DFT results

At the r2SCAN+rVV10 level, orthorhombic GeClBr [Pmn21] shows a calculated largest E_g near the Fermi energy of 2.322 eV and a calculated energy gap between occupied and unoccupied states of 2.322 eV.
At the r2SCAN+D3(BJ) level, a neutral sulfur monovacancy (V_S) (site 2 of 4) in monoclinic cesium indium sulfide (CsIn5S8) [C2/m] (calculated in a cell of 28 atoms) shows a calculated largest E_g near the Fermi energy of 1.365 eV and a calculated energy gap between occupied and unoccupied states of 1.365 eV.
According to LDA, monoclinic hafnium titanium sulfide (HfTiS4) [P21/m] has a calculated largest E_g near the Fermi energy of 0.230 eV and a calculated energy gap between occupied and unoccupied states of 0.230 eV.
According to GW (G0W0@PBEsol), monoclinic HfSnSi2O7 [C2] has a calculated largest E_g near the Fermi energy of 4.598 eV and a calculated energy gap between occupied and unoccupied states of 4.598 eV.
At the r2SCAN0 level, S substituting for Se (site 2 of 4) in MgCd5Se6 [R3] (1 in 12) shows a calculated largest E_g near the Fermi energy of 2.862 eV and a calculated energy gap between occupied and unoccupied states of 2.862 eV.
At the PBEsol+D3 level, monoclinic BGe5N8 [Cc] (dopant pair: middle) (remark: doubtful: the moment doesn't fit the electron count, so bands are partly filled on this k-mesh) shows a calculated largest E_g near the Fermi energy of 2.669 eV and a calculated energy gap between occupied and unoccupied states of 0.000 eV.
At the CAM-B3LYP level, monoclinic Bi2Sb2Se3Te3 [C2/m] shows a calculated largest E_g near the Fermi energy of 2.768 eV and a calculated energy gap between occupied and unoccupied states of 2.768 eV.
According to PBEsol, a neutral manganese-on-calcium antisite defect (Mn_Ca) in monoclinic MnCa2SbO6 [C2/m] (calculated in a cell of 40 atoms) (remark: not the ground state) has a calculated largest E_g near the Fermi energy of 0.242 eV and a calculated energy gap between occupied and unoccupied states of 0.242 eV.